First-principles data

DFT (PBE) gives As1 Nb1 O10 Ta2 [Pm] a ρ of 5.997 g/cm3, a ⟨d_NN⟩ of 1.851 angstrom, an a of 3.931 angstrom, a cell parameter along the b axis of 3.801 angstrom, a unit-cell edge length c of 12.78 angstrom and an interaxial angle β in the conventional cell of 90.09 degrees.
DFT (PBEsol) predicts that Mg3 S4 Zn1 [Cmmm] (at 6 GPa) has a ρ of 3.472 g/cm3, a ⟨d_NN⟩ of 2.503 angstrom and a shortest Zn nearest-neighbor distance of 2.485 angstrom.
DFT (PBEsol) gives Ge1 Hf1 N8 Pb2 Si2 [Cm] a ρ of 8.368 g/cm3, a ⟨d_NN⟩ of 1.893 angstrom, an a of 10.45 angstrom, a cell parameter along the b axis of 6.269 angstrom, a unit-cell edge length c of 6.180 angstrom and an interaxial angle β in the conventional cell of 125.2 degrees.
DFT (PBE) gives Sb2GaP3 [P3m1] a ρ of 3.731 g/cm3, a ⟨d_NN⟩ of 2.510 angstrom, an a of 3.822 angstrom, a unit-cell edge length c of 14.29 angstrom and an average Sb-site bond length (4 nearest neighbors) of 2.920 angstrom.
r2SCAN meta-GGA gives Al1 In5 N6 [R3] a ρ of 6.487 g/cm3, a ⟨d_NN⟩ of 2.043 angstrom, an a of 6.013 angstrom, a unit-cell edge length c of 16.80 angstrom and an average In-site bond length (4 nearest neighbors) of 2.163 angstrom.
DFT (PBEsol) predicts that Cd1 Ge4 S5 [I4/mmm] has a ρ of 4.874 g/cm3, a ⟨d_NN⟩ of 2.651 angstrom, an a of 3.786 angstrom, a unit-cell edge length c of 26.78 angstrom and an average Cd-site bond length (6 nearest neighbors) of 2.688 angstrom.
r2SCAN meta-GGA predicts that Ag1 In1 [Pm-3m] has a ρ of 8.887 g/cm3, a ⟨d_NN⟩ of 3.001 angstrom, an a of 3.465 angstrom and an average In-site bond length (8 nearest neighbors) of 3.001 angstrom.
DFT (PBE) gives Ag2 Ni1 Ru1 [P4/mmm] a ρ of 10.34 g/cm3, a ⟨d_NN⟩ of 2.707 angstrom, an a of 2.707 angstrom, a unit-cell edge length c of 8.224 angstrom and an average Ag-site bond length (14 nearest neighbors) of 2.926 angstrom.
DFT (PBE) predicts that Ge2 O6 Pb1 Sr1 [P4/mmm] has a ρ of 7.647 g/cm3, a ⟨d_NN⟩ of 2.092 angstrom, an a of 3.875 angstrom, a unit-cell edge length c of 7.751 angstrom and an average Pb-site bond length (12 nearest neighbors) of 2.762 angstrom.
r2SCAN meta-GGA predicts that Ge1 Si7 [Pm] has a ρ of 2.735 g/cm3, a ⟨d_NN⟩ of 2.357 angstrom, an a of 6.369 angstrom, a cell parameter along the b axis of 3.850 angstrom, a unit-cell edge length c of 6.667 angstrom and an interaxial angle β in the conventional cell of 90.00 degrees.
rev-vdW-DF2 gives Hg1 S1 Sn1 Te1 [Pmn21] a ρ of 6.472 g/cm3, a ⟨d_NN⟩ of 2.737 angstrom, an a of 4.259 angstrom, a cell parameter along the b axis of 11.82 angstrom, a unit-cell edge length c of 4.882 angstrom and an average Hg-site bond length (3 nearest neighbors) of 2.541 angstrom.
DFT (PBE) predicts that As2 Ga4 P1 Sb1 [Pmm2] has a ρ of 4.941 g/cm3, a ⟨d_NN⟩ of 2.465 angstrom, an a of 4.102 angstrom, a cell parameter along the b axis of 8.232 angstrom, a unit-cell edge length c of 5.786 angstrom and an average Ga-site bond length (4 nearest neighbors) of 2.516 angstrom.
DFT (PBEsol) predicts that A15 Ta3Au (-0.75% biaxial strain in the (001) plane) has a ρ of 17.91 g/cm3, a ⟨d_NN⟩ of 2.650 angstrom, a shortest Au nearest-neighbour distance of 2.873 angstrom, a d_max from Au to its first coordination shell of 2.898 angstrom and a perpendicular strain ε_⊥ along the (001) normal of 0.420 %.
DFT-LDA gives Ta2 Te1 [P-3m1] a ρ of 14.05 g/cm3, a ⟨d_NN⟩ of 2.807 angstrom, an a of 3.241 angstrom, a unit-cell edge length c of 19.08 angstrom and a mean distance between the Ta site and its first-shell neighbors of 2.802 angstrom.
DFT (PBEsol) gives Cr1 N1 Zr2 [P63/mmc] a ρ of 6.812 g/cm3, a ⟨d_NN⟩ of 2.403 angstrom, an a of 3.158 angstrom, a unit-cell edge length c of 14.02 angstrom and an average Cr-site bond length (12 nearest neighbors) of 2.997 angstrom.
DFT (PBE) predicts that Cr1 Mo1 N2 [R-3m] (remark: not the ground state) has a ρ of 7.639 g/cm3, a ⟨d_NN⟩ of 2.095 angstrom, an a of 2.945 angstrom, a unit-cell edge length c of 15.28 angstrom and an average Cr-site bond length (6 nearest neighbors) of 2.064 angstrom.
DFT (PBE) predicts that InI [Pm-3m] has a ρ of 5.309 g/cm3, a ⟨d_NN⟩ of 3.662 angstrom, an a of 4.228 angstrom and an average In-site bond length (8 nearest neighbors) of 3.662 angstrom. In the lab, InI (orthorhombic, Cmcm) shows a density of 5.31 g/cm³ (298 K).
DFT (PBEsol) predicts that Nb2 Se5 [I4/mmm] (at 6 GPa) has a ρ of 5.626 g/cm3, a ⟨d_NN⟩ of 2.470 angstrom, a shortest Se nearest-neighbour distance of 2.459 angstrom, a d_max from Se to its first coordination shell of 2.542 angstrom and a volumetric change of -37.13 %.
DFT (PBE) predicts that indium mononitride [P-6m2] has a ρ of 7.872 g/cm3, a ⟨d_NN⟩ of 2.392 angstrom, an a of 3.262 angstrom, a unit-cell edge length c of 2.948 angstrom and a shortest In nearest-neighbor distance of 2.392 angstrom. Experimentally, InN (P63mc) has a density of 6.8 g/cm³ (298 K).
DFT (PBE) gives Ba1 O6 Pb2 Sr1 [P4/mmm] a ρ of 7.537 g/cm3, a ⟨d_NN⟩ of 2.334 angstrom, an a of 4.327 angstrom, a unit-cell edge length c of 8.652 angstrom and an average Pb-site bond length (6 nearest neighbors) of 2.164 angstrom.
DFT (PBE) predicts that C2 In1 Sc6 Sn1 [Fm-3m] (+1% uniaxial strain along [110]) has a ρ of 4.661 g/cm3, a ⟨d_NN⟩ of 2.457 angstrom, a shortest Sc nearest-neighbour distance of 2.265 angstrom, a d_max from Sc to its first coordination shell of 2.277 angstrom and a mean strain normal to the load axis of -0.178 %.
DFT (PBEsol) predicts that Ag2 Nb1 O6 Ta1 [P4/m] has a ρ of 8.119 g/cm3, a ⟨d_NN⟩ of 2.086 angstrom, an a of 5.503 angstrom, a unit-cell edge length c of 3.954 angstrom and an average Ag-site bond length (4 nearest neighbors) of 2.492 angstrom.
r2SCAN meta-GGA gives Ag3PTe4 [I-42m] a ρ of 5.878 g/cm3, a ⟨d_NN⟩ of 2.612 angstrom, an a of 6.354 angstrom, a unit-cell edge length c of 12.11 angstrom and an average Ag-site bond length (4 nearest neighbors) of 2.781 angstrom.
DFT (PBEsol) predicts that Ge1 Hf2 O8 Ti1 [P-4m2] has a ρ of 8.112 g/cm3, a ⟨d_NN⟩ of 1.959 angstrom, an a of 3.446 angstrom, a unit-cell edge length c of 10.44 angstrom and an average Ge-site bond length (4 nearest neighbors) of 1.932 angstrom.